Computed values

We ran r²SCAN+rVV10 on the Ca3MgTe4 (201) surface (Cmmm, orthorhombic) (remark: about 0.4 eV more on a face of like energy) and found that its semilocal electron affinity is 2.72 eV and its semilocal ionisation energy is 4.74 eV.
We ran DFT-r2SCAN on the Ni3Pd (111) surface (I4/mmm, tetragonal) and found that its work function is 4.5 eV.
When clinopyroxene CaMnGe2O6 is calculated with r²SCAN+U, the bulk modulus is 101 GPa.
We ran r²SCAN+rVV10 on BiInTe3 (P21/m, monoclinic) and found that its magnetic moment is 0.0 μB/atom.
We ran DFT-HSE06 on Ba8ZrTi7O24 (I4mm, tetragonal) and found that its calculated band gap with spin-orbit coupling is 3.34 eV.
We ran harmonic phonons (r²SCAN+U, with PBEsol+U's Born charges) on Sr2CuO3 (Immm) (element: Sr) and found that its root-mean-square displacement of Sr along one axis at 0 K by r2SCAN+U is 0.0378 Å and its root-mean-square displacement of Sr along one axis at 298 K by r2SCAN+U is 0.074 Å.
We ran DFT-r2SCAN on Al_i in Fe4Pt (I4/m, tetragonal) and found that its voltage for one added Al atom is -1.24 V, its volume that one added Al atom takes up is 22.6 Å³ and its change of the cell's net moment with one Al atom added is -1.26 μB.
When the La3U2O10 (31-2) surface (C2/m, monoclinic) is calculated with DFT-r2SCAN, the surface energy is 0.8 J/m2.
When HfRe2 (P63/mmc, hexagonal) is calculated with DFT-r2SCAN, the density is 17.83 g/cm³, the energy above competing phases is -127 meV/atom, the cohesive energy is 7.59 eV/atom and the states at Fermi level is 0.67 per eV per atom.
When the (102) surface of CdBeS2 (I-42d) is calculated with DFT-r2SCAN, the surface energy is 0.5 J/m2.
We ran DFT-r2SCAN on the Ba4Pd3 (332) surface (I-43d, cubic) and found that its surface energy is 0.5 J/m2.
When interstitial Na in Gd3Y5O12 (P1) is calculated with DFT-r2SCAN, the binding energy of one added Na atom is -2.50 eV, the voltage for one added Na atom is -2.50 V, the volume that one added Na atom takes up is 7.5 Å³ and the change of the cell's net moment with one Na atom added is 1 μB.
When the (10-1) surface of InGa7Se20 (Cm) is calculated with r²SCAN+rVV10, the surface energy is 0.1 J/m2.
When Cu8Ga7SbO16 (P1, triclinic) is calculated with DFT-r2SCAN, the bulk modulus is 91 GPa.
When Mn3SnC (Pm-3m) is calculated with DFT-r2SCAN, the volume is 14 Å³/atom.
When Sr2CrMoO6 (C2/m) is calculated with r²SCAN+U, the calculated least direct gap is 0.78 eV.
We ran derived from a search for surface states (r²SCAN) on CuCd2GaTe4 (I-4) and found that its share of the crystal's semilocal gap that the face keeps is 100 %.
We ran DFT-r2SCAN on LiGaGe2Se6 (Cc, monoclinic) and found that its bulk modulus is 23 GPa.
When NiZnSn (F-43m, cubic) is calculated with DFT-r2SCAN, the volume is 17 Å³/atom.
We ran the Bethe-Salpeter equation (on r²SCAN's bands) on Sr3CaN2I2 (Cm) and found that its binding energy of the lowest singlet exciton by the Bethe-Salpeter equation is 0.481 eV, its height of the first bright exciton above the lowest singlet is 78 meV, its separation of the lowest singlet from the first that isn't dark is 0.000 meV, its total oscillator strength of the first bright exciton is 0.27 per nm³, its best-polarised oscillator strength of the first bright exciton is 0.8 per nm³ and its height of the lowest singlet exciton above the lowest triplet is 88.7 meV.
We ran DFT-r2SCAN on rhombohedral Bi2Te3 (R-3m) (elements: metals) and found that its energy of the cheapest swap of two unlike atoms is 1.45 eV.
We ran r²SCAN+rVV10 on GdV3O9 (C2/c) and found that its volume is 18 Å³/atom.
We ran r²SCAN+U on DyCr(BO3)2 (R-3) and found that its bulk modulus is 180 GPa.
We ran DFT-r2SCAN on SrCu2Zn3 (P6/mmm, hexagonal) and found that its magnetic moment is 0.0 μB/atom.